DFT results

At the GGA-PBEsol level, Ni1 Ru3 (Imm2) shows a transverse wave speed c$_T$ in a polycrystalline solid of 3.539 km s⁻¹ and a Debye temperature from elastic wave velocities of 504.1 K.

At the r²SCAN+SOC level, Au3 Sb1 Sr4 (I4/mmm) ((001) biaxial strain, ε = -1%) shows an electronic DOS in a window of about ±0.2 eV centered on the Fermi energy of 0.475 states/eV per atom, a strain energy per atom of 1.499 meV atom⁻¹ and a direction-averaged in-plane stress σ$_{ip}$ (positive for tension) of -0.819 GPa.

At the HSE level, NbIr2Co (P4/mmm) shows a mean atomic volume of 13.7 A^3/atom.

According to MS2, F2 Ge1 H2 (C2/m) has an effective mass of electrons of 0.94 m_0.

At the GGA-PBEsol level, A-type yttrium oxide (uniaxial [1$\bar{1}$00] strain of -3.6%) shows an effective mass of electrons of 0.79 m_0.

According to r²SCAN, Ba3N2 (C2/m) has an electronic DOS in a window of about ±0.4 eV centered on the Fermi energy of 0.493 states/eV per atom.

At the GGA-PBEsol level, Cd2NiO3 (P-3m1) (spins tetrahedral) shows a magnetic moment of 0.00 μB/atom.

At the WC level, P3 Sr1 (C2/m) shows a mean atomic volume of 21.4 A^3/atom.